Calculated properties

inward diffusion of O at the Si-terminated MnP-type RhSi(011) surface, axes b < a < c, the most weakly bound atom of an adsorbed layer of 5.1 O atoms/nm² (4 per cell), with the others left on the surface, from its most stable site on the surface to that up to 2.15 Å deep | RPBE on rescaled rev-vdW-DF2 geometries (remark: not checked against measurements; metastable, as a structure with a displaced host atom lies lower; the saddle leads to a state with a displaced host atom) | overall energy barrier without zero-point correction: 1.79 eV
inward diffusion of H at the Rh(100) surface, the most weakly bound atom of an adsorbed layer of 15.5 H atoms/nm² (9 per cell), with the others left on the surface, from its most stable site up to 2.15 Å deep to that 2.15 to 4.3 Å deep | BEEF-vdW on rescaled rev-vdW-DF2 geometries (remark: not checked against measurements) | overall energy barrier without zero-point correction: 0.35 eV
slab of Si(111) whose top-layer atoms are each capped with one H, etch step (*Si)3SiH + OH(g) → (*Si)3Si• + H2O(g) (OH• taking H), lateral cell size: 1.15 nm² | RPBE//r2SCAN+rVV10 (remark: r2SCAN+rVV10 missed its lab check on barriers; a lower path may exist; no saddle was found; semilocal DFT tends to lower or remove radicals' barriers) | effective activation energy Ea,eff (largest rise from any state to any subsequent state, desorption included): 0.00 eV
NH₂-terminated α-cristobalite SiO₂(101) at 4.9 NH₂ nm⁻², etch step (*O)3SiF + HF(g) + NH3(g) → (*O)2SiF2 + *OH + NH3(g) (HF breaking the Si-O back bond, with NH3 as the proton's relay), lateral cell size: 1.63 nm² | r2SCAN+rVV10 (remark: this method missed its lab check on barriers; a better way to the gas may need less; the surface is metastable, as it has a lower form) | effective activation energy Ea,eff (largest rise from any state to any subsequent state, desorption included): 1.25 eV
ZnF₂(110) with an extra ZnF₂ formula unit, ligand transfer F* + SiHCl(CH3)2 → Cl* + SiHF(CH3)2, which hands Cl to the added Zn atom (originally bonded to 5 F), in-plane supercell area: 1.65 nm2 | RPBE//r2SCAN+rVV10 (remark: r2SCAN+rVV10 missed its lab check on barriers; a more strongly bound state lies off this path; the product has a lower form) | Ea,overall (largest rise from any state to a later one, incl. desorption): 0.89 eV
MgF2(110), ligand transfer F* + SOCl2 → Cl* + SOFCl, which hands Cl to a top Mg atom (originally bonded to 5 F), 1.58 nm² cell | r2SCAN+rVV10 (remark: this method missed its lab check on barriers; a lower path may exist; the product has a lower form) | Ea,overall (largest rise from any state to a later one, incl. desorption): 2.28 eV
(011̄2) surface of InF₃, ligand transfer F* + SiHCl(CH3)2 → Cl* + SiHF(CH3)2, which hands Cl to a top In atom (originally bonded to 6 F), in-plane supercell area: 1.17 nm2 | RPBE//r2SCAN+rVV10 (remark: r2SCAN+rVV10 missed its lab check on barriers; a more strongly bound state lies off this path) | Ea,overall (largest rise from any state to a later one, incl. desorption): 0.57 eV
hydroxylated α-Al2O3(0001), with 15.3 bridging OH per nm², reaction O-H* + O-Al(NMe2)2* → (O)2Al(NMe2)* + HNMe2 (later ligand exchange; following O-H* + Al(NMe2)3 → O-Al(NMe2)2* + HNMe2; the grafted Al is bonded to one O and one OH of the surface), 1.37 nm² cell | rev-vdW-DF2//r2SCAN+rVV10 (remark: r2SCAN+rVV10 missed its lab check on barriers; the path ends above the lowest product, and the step's own rise may be far lower) | overall ΔE‡ including the desorption step (greatest rise from any state to any that follows it): 0.75 eV
non-crystalline AlOF, ligand transfer F* + BBr3 → Br* + BFBr2, which hands Br to a top Al atom (originally bonded to 4 F and 2 O), in-plane supercell area: 1.39 nm2 | RPBE//r2SCAN+rVV10 (remark: r2SCAN+rVV10 missed its lab check on barriers; a lower path may exist; includes a rearrangement after desorption; one site of one small amorphous model; the saddle may be that of another motion; the starting site has a lower form) | Ea,overall (largest rise from any state to a later one, incl. desorption): 1.49 eV
C diffusion into the Al-terminated γ-TiAl(110) surface, indices of the four-atom cell, 1.5 C atoms/nm², from its most stable site on the surface to that up to 2.15 Å deep | r2SCAN+rVV10 on rescaled rev-vdW-DF2 geometries (remark: not checked against measurements; the slab may have a lower magnetic state) | overall energy barrier without zero-point correction: 1.49 eV
outward diffusion of O at the Ir(111) surface, the most weakly bound atom of an adsorbed layer of 15.5 O atoms/nm² (9 per cell), with the others left on the surface, from its most stable site 2.15 to 4.3 Å deep to that up to 2.15 Å deep | BEEF-vdW on rescaled rev-vdW-DF2 geometries (remark: not checked against measurements; a lower route may have been missed; the saddle leads to a state with a displaced host atom) | overall energy barrier without zero-point correction: 2.15 eV
hydroxyl-covered β-Ga₂O₃(010) surface bearing 5.8 terminal and 5.8 bridging OH groups nm⁻², reaction O-H* + O-Ga(OH)2* → (O)2Ga(OH)* + H2O (condensation; following O-H* + GaMe3 → O-GaMe2* + CH4 and then O-GaMe2* + H2O → O-GaMe(OH)* + CH4 and then O-GaMe(OH)* + H2O → O-Ga(OH)2* + CH4; the grafted Ga is bonded to one O and one OH of the surface), 1.37 nm² simulation cell | rev-vdW-DF2//r2SCAN+rVV10 (remark: not checked against measurements; a higher saddle may lie on the way; may be largely strain; the path ends above the lowest product, and the step's own rise may be far lower) | Ea,overall incl. desorption (largest energy increase from any state to a later one): 1.59 eV
clean (100) facet of MgO, etch step *Mg + *OH + HCl(g) → *Mg-Cl + H2O(g) (HCl turning OH into H2O; once the site has reacted with 1 HCl), lateral cell size: 1.41 nm² | r2SCAN+rVV10 (remark: not checked against measurements; a higher saddle may lie on the way; includes a rearrangement after desorption) | effective activation energy Ea,eff (largest rise from any state to any subsequent state, desorption included): 1.35 eV
4H-SiC(0001), with one OH on each top Si atom, reaction O-H* + SiH3(NiPr2) → O-SiH3* + HNiPr2 (first ligand exchange), 0.98 nm² cell | ωB97M-V//r2SCAN+rVV10 with a CCSD(T) cluster correction (remark: r2SCAN+rVV10 missed its lab check on barriers; a higher saddle may lie on the way; a lower path may exist; includes a rearrangement after desorption; on the hexagonally stacked one of this polytype's two terraces) | Ea,overall incl. desorption (largest energy increase from any state to a later one): 0.68 eV
(100)-oriented β-ZrF₄ surface, ligand transfer F* + Al(CH3)2(OCH3) → OCH3* + AlF(CH3)2, which hands OCH3 to a top Zr atom (originally bonded to 6 F), in-plane supercell area: 1.54 nm2 | ωB97M-V//r2SCAN+rVV10 (remark: r2SCAN+rVV10 missed its lab check on barriers; a higher saddle may lie on the way; a lower path may exist; a more strongly bound state lies off this path) | Ea,overall (largest rise from any state to a later one, incl. desorption): 1.84 eV
F out-diffusion at the Al/Ir-terminated IrAl(110) surface, least tightly bound of 3 adsorbed F per cell (5.9 per nm²), returning to its most stable surface site from its most stable site up to 2.15 Å below, with the others kept on the surface | r2SCAN+rVV10 on rescaled rev-vdW-DF2 geometries (remark: not checked against measurements; a whole plane shifted sideways, so it may depend on the slab's size; the saddle leads to a state with another adatom moved) | overall energy barrier without zero-point correction: 0.08 eV
bare Ta(110) facet, reaction F* + SiF3* → SiF4 (ligand's removal by a reducing agent's fragment; following SiF4 → SiF3* + F*; the grafted Si is bonded to three Ta of the surface), 1.23 nm² simulation cell | rev-vdW-DF2//r2SCAN+rVV10 (remark: not checked against measurements; a higher saddle may lie on the way; its electronic state is in doubt; other bonds change too) | Ea,overall incl. desorption (largest energy increase from any state to a later one): 1.81 eV
Ru(101̄0) with 4.4 F/nm² on the terrace, etch step *RuO + *F → RuOF(g) (the Ru is an adatom, and takes F from the terrace), in-plane supercell area: 0.92 nm2 | r2SCAN+rVV10 (remark: not checked against measurements; r2SCAN+rVV10's magnetism here may be an artefact; the open-shell product is less sure; the saddle may be that of another motion) | Ea,overall (largest rise from any state to a later one, incl. desorption): 5.51 eV
boron in-diffusion at Mo(100), B areal density 1.3 nm⁻², initial state: most stable surface site, final state: most stable subsurface site no deeper than 2.15 Å | BEEF-vdW on rescaled rev-vdW-DF2 geometries (remark: not checked against measurements; the saddle leads to a state with a displaced host atom) | overall energy barrier without zero-point correction: 2.12 eV
oxygen in-diffusion at W(110), O overlayer of areal density 5.3 nm⁻² (3 atoms per cell), most weakly held atom penetrating from its optimal site on the surface to its optimal site no more than 2.15 Å beneath it, remainder left adsorbed | RPBE on rescaled rev-vdW-DF2 geometries (remark: not checked against measurements; the saddle leads to a state with another adatom moved) | overall energy barrier without zero-point correction: 4.28 eV
amorphous HfO₂ (6.7 F nm⁻²), ligand transfer F* + Sn(acac)2 → acac* + SnF(acac), which hands acac to a top Hf atom (originally bonded to 5 F and 1 O), in-plane supercell area: 1.19 nm2 | HSE06-D3(BJ)//r2SCAN+rVV10 (remark: r2SCAN+rVV10 missed its lab check on barriers; a higher saddle may lie on the way; a lower path may exist; a more strongly bound state lies off this path; one patch of a glass that a learned potential made; the saddle may be that of another motion; the surface is metastable, as it has a lower form) | Ea,overall (largest rise from any state to a later one, incl. desorption): 1.07 eV
α-AlF₃ (011̄2) surface with one additional AlF₃ unit on it, ligand transfer F* + CCl4 → Cl* + CFCl3, which hands Cl to the added Al atom (originally bonded to 5 F), in-plane supercell area: 1.92 nm2 | RPBE//r2SCAN+rVV10 (remark: r2SCAN+rVV10 missed its lab check on barriers; a higher saddle may lie on the way; includes a rearrangement after desorption; the barrier may be largely the molecule's release from another site; the products lie above the transition state) | Ea,overall (largest rise from any state to a later one, incl. desorption): 1.23 eV
fluorinated rutile SnO₂(110) slab with 9.3 surface F per nm², ligand transfer F* + Si(CH3)4 → CH3* + SiF(CH3)3, which hands CH3 to a top Sn atom (originally bonded to 5 O and 1 F), in-plane supercell area: 1.29 nm2 | RPBE//r2SCAN+rVV10 (remark: r2SCAN+rVV10 missed its lab check on barriers; a higher saddle may lie on the way; a lower path may exist; sensitive to the slab's thickness; the product has a lower form) | Ea,overall (largest rise from any state to a later one, incl. desorption): 1.93 eV
N out-diffusion at the Al/Ru-terminated RuAl(110) surface, 5.3 N/nm² adlayer (4/cell), weakest-bound atom, 2.15–4.3 Å deep → subsurface ≤ 2.15 Å deep, most stable site of each range, rest on the surface | RPBE on rescaled rev-vdW-DF2 geometries (remark: not checked against measurements) | overall energy barrier without zero-point correction: 1.79 eV